Compound; Space group; Theory; Compression modulus [GPa]
Ti2TaCN2; Imm2; PBEsol; 305
CoNi2IrAl4; Pmmm; HSE06; 195